Computed values

Task: estimate the r2SCAN meta-GGA result for trigonal Os2Rb3CsO8 (No. 164).
Answer: mean Bader effective charge QB of Cs 0.88 e, mean Bader effective charge QB of Rb 0.89 e, mean Bader effective charge QB of Os 2.30 e and mean Bader effective charge QB of O -1.02 e

Task: estimate the r2SCAN meta-GGA result for tetragonal PtRuSc2 (No. 123).
Answer: lightness (L*) 72, color coordinate a* 6, b* coordinate in CIELAB colour space 5 and metric chroma C*ab 8

Q: What does r2SCAN+U+rVV10 give for monoclinic V3SBr6Cl (No. 8)?
A: The hole eff. mass (in-plane) is 7.5 m_e, the mdh* is 5.5 m_e, the effective density of states for holes at room temperature is 3.2e+20 cm^-3, the valence-band separation Ev1 − Ev2 within the VBM spin channel is 0.00 eV and the energy spacing ΔE between the α- and β-spin valence-band tops is 0.58 eV.

Task: estimate the r2SCAN meta-GGA result for tetragonal SnTlSbO6 (No. 102).
Answer: electron DOS effective mass 0.17 m_e, conduction band effective density of states Nc at room temperature 1.8e+18 cm^-3, energy distance from the lowest conduction band to the next 3.08 eV, hole eff. mass 2.0 m_e, mdh* 2.2 m_e and effective density of states for holes at room temperature 8e+19 cm^-3